Calculated properties

* Rh, (3 1 1) surface, 8.0 Å thick layer: MEAM (force field) surface energy γ 2.95 J/m²
* B1 AlN, (1 1 0) surface, 5.7 Å thick layer: PBE+D3(BJ) surface energy γ 3.70 J/m²
* FeCoB (Ima2), (010) surface, 5.0 Å film: PBEsol surface energy γ 3.57 J/m²
* hexagonal CrN (P-6m2), (11-20) surface, 8.0 Å thick layer: r2SCAN+rVV10 (remark: doubtful: it includes the strain energy of another functional's geometry) surface energy γ 2.57 J/m²
* D019 Zr3Al, (0001) surface, 10.0 Å thick layer: r²SCAN surface energy γ 1.81 J/m²
* tetragonal TiMoN (I4_1md), (1 1 0) surface, 5.9 Å thick layer: MACE-MPA-0 (machine-learned potential) surface energy γ 2.41 J/m²
* B2 RuAl, (1 1 0) surface, 12.6 Å thick layer: PET-OMAD-S (machine-learned potential) surface energy γ 2.35 J/m²
* PbSnSb2 (R3m), (11-20) surface, 6.2 Å film: PET-MAD-S 1.6 (machine-learned potential) surface energy γ 0.27 J/m²
* Fe2CoNi (Cmcm), (001) surface, 8.1 Å film: EAM (force field) surface energy γ 1.66 J/m²
* monoclinic Co2GeSi (C2/m), (1 0 0) surface, 11.6 Å thick layer: PBE surface energy γ 1.71 J/m²
* orthorhombic RuAuGe2 (Pmn2_1), (1 0 0) surface, 5.5 Å thick layer: LDA (remark: doubtful: it includes the strain energy of another functional's geometry) surface energy γ 1.49 J/m²
* rhombohedral B2NP (R3m), (11-20) surface, 8.7 Å thick layer: r²SCAN (remark: doubtful: it includes the strain energy of another functional's geometry) surface energy γ 0.45 J/m²
* tetragonal InLiO (P4/mmm), (1 1 0) surface, 8.6 Å thick layer: PBE surface energy γ 0.38 J/m²
* M'-YTaO4 (P2/c), (0 1 0) surface, 5.4 Å thick layer: PBE (remark: doubtful: it includes the strain energy of another functional's geometry) surface energy γ 0.55 J/m²
* Al5PAs4 (I-4), (100) surface, 17.8 Å film: PBEsol surface energy γ 1.39 J/m²
* rock-salt HfN (Fm-3m), (0 0 1) surface, 11.2 Å thick layer: PBEsol surface energy γ 1.74 J/m²
* tetragonal Al3Sn (I4/mmm), (1 0 0) surface, 10.6 Å thick layer: PET-OMAD-S (machine-learned potential) surface energy γ 0.70 J/m²
* orthorhombic CoPd (Pmmm), (1 1 0) surface, 6.4 Å thick layer: r²SCAN (remark: doubtful: it includes the strain energy of another functional's geometry) surface energy γ 1.67 J/m²
* tetragonal TiTaC2 (P4/mmm), (1 1 0) surface, 13.3 Å thick layer: PBE surface energy γ 1.53 J/m²
* orthorhombic NbWMo (Fmm2), (0 1 0) surface, 6.7 Å thick layer: PET-OMAD-S (machine-learned potential) surface energy γ 2.94 J/m²
* CaIn2P2 (P63/mmc), (11-20) surface, 6.0 Å film: PW91 (remark: doubtful: it includes the strain energy of another functional's geometry) surface energy γ 0.84 J/m²
* α-NiS (P6_3/mmc), (11-20) surface, 6.8 Å thick layer: PBEsol surface energy γ 0.51 J/m²
* ilmenite-type MgSiO3, (0001) surface, 18.3 Å thick layer: PBEsol (remark: doubtful: it includes the strain energy of another functional's geometry) surface energy γ 1.08 J/m²
* C54-TiSi2, (1 0 0) surface, 3.6 Å thick layer: PBE surface energy γ 1.90 J/m²